{"formula": "Al2 Ge1 N4 Zn1", "sg": "I4̄2m, tetragonal", "case": "neutral vacant Zn site (VZn), Zn-rich", "xc": "DFT (r2SCAN)", "formation energy [eV]": 5.44}
{"formula": "Sr3Ru2O7", "sg": "I4/mmm", "case": "neutral Sr vacancy, site 4e at 0 0 0.18, Sr-rich", "xc": "DFT (r2SCAN)", "formation energy [eV]": 5.27}
{"formula": "Ca2 Co12 P7", "sg": "P6̄, hexagonal", "case": "neutral vacant P site (VP), site 1e at 2/3 1/3 0, P-rich", "xc": "DFT (r2SCAN)", "formation energy [eV]": 2.86}
{"formula": "alpha-Cu₂P₂O₇", "case": "neutral vacant O site (VO), site 8f at 0.16 0.35 0.12, O-rich", "xc": "DFT (r2SCAN)", "formation energy [eV]": 4.06}